compound & system & method & remark & result \\
\hline
I substituting for one Al atom in the top layer of Al/Ni-terminated NiAl(110) & I moves off-site on relaxation & rev-vdW-DF2 & this method missed its lab check on pure metals; metastable, as the impurity lies lower away from the site & substitution energy ΔE_sub (I source: HI gas minus 0.5 H2, Al sink: solid Al) 0.44 eV; E_seg (vs. equivalent site 4.2 Å deep, negative when this site is preferred) -3.95 eV \\
substitutional Ga on the W site in amorphous WN & arithmetic mean over sites & PBEsol on r2SCAN geometries & not checked against measurements; a learned potential made the glass & E_sub (vs. bulk Ga and bulk W) 1.24 eV \\
substitutional Ag at a site 5.4 Å below the Cu(100) surface & - & r2SCAN+rVV10 on rescaled rev-vdW-DF2 geometries & the same calculation in rev-vdW-DF2 missed its lab check on pure metals & Ag_Cu defect formation energy with chemical potentials from solid Ag and solid Cu 0.52 eV \\
NiSi(111) slab with one Pd atom substituted at the Si site 4.9 Å below its Ni/Si-terminated surface & indices refer to a cell with b < a < c & rev-vdW-DF2 & this method missed its lab check on pure metals & Pd_Si defect formation energy with chemical potentials from solid Pd and solid Si 1.34 eV \\